First-principles data

| Crystal | Case | Method | Remark | Result |
|---|---|---|---|---|
| H-Si(111) surface with each top Si atom singly terminated | etch step (*Si)3SiBr + HBr(g) → (*Si)2SiBr2 + *SiH (HBr breaking the Si-Si back bond), lateral cell size: 1.15 nm² | HSE06-D3(BJ)//r2SCAN+rVV10 | r2SCAN+rVV10 missed its lab check on barriers; a higher saddle may lie on the way; a lower path may exist; other bonds change too | E_act (adsorbed reactants → TS) 2.04 eV; E(TS) − E(separated reactants) 1.79 eV; reverse barrier from an intermediate 1.75 eV |
| clean Si0.75Ge0.25(001)-(2×1) surface of a layer commensurate with the silicon lattice (−1.0% in-plane strain) | reaction SiH3CH3(g) → SiH2CH3* + H* (dissociative adsorption) at the two atoms of one dimer (bare Si and bare Si), 2.36 nm² simulation cell | RPBE//r2SCAN+rVV10 | r2SCAN+rVV10 missed its lab check on barriers; one random arrangement of the alloy | barrier height referenced to the adsorbed state 0.28 eV; apparent activation energy (TS relative to the separated reactants) 0.35 eV; reverse activation barrier Ea(rev) 1.92 eV; Ea,overall (largest energy increase from any state to a later one) 0.35 eV |
| α-cristobalite SiO2(101) with 4.9 single silanols per nm² | reaction O-HfCl3* + NH3 → O-HfCl2(NH2)* + HCl (co-reactant's ligand exchange; following O-H* + HfCl4 → O-HfCl3* + HCl; the grafted Hf is bonded to one O and one OH of the surface), 1.63 nm² cell | rev-vdW-DF2//r2SCAN+rVV10 | r2SCAN+rVV10 missed its lab check on barriers; the saddle may be that of another motion | barrier height referenced to the adsorbed state 1.77 eV; apparent activation energy (TS relative to the separated reactants) 0.63 eV; Ea,rev (from adsorbed products) 0.11 eV; overall energy barrier including desorption (largest rise from any state to a later one) 1.99 eV |
| amorphous Si3N4 with 4.3 NH2 and 4.3 NH per nm² | reaction C6H5S* + H2O → PhSH + OH* at a full inhibitor layer of benzenethiol (bound by PhSH + NH2* → C6H5S* + NH3; 3.4 per nm²), 1.16 nm² cell | r2SCAN+rVV10 | this method missed its lab check on layers' densities and losses; its edge-sharing tetrahedra may be unusually reactive; one patch of a glass that a learned potential made; the slab has a lower form | surface reaction barrier starting from the adsorbed state 1.19 eV; apparent barrier (transition state vs. separated reactants) 0.84 eV; energy of the adsorbed products relative to the separated reactants -0.72 eV; overall reaction energy, separated reactants to separated products -0.11 eV; reaction energy for desorption of the gaseous product 0.61 eV |